Formula & Space group & Functional & Computed smallest direct gap [eV] \\
\hline
B2CO & I-42d & HSE & 4.954 \\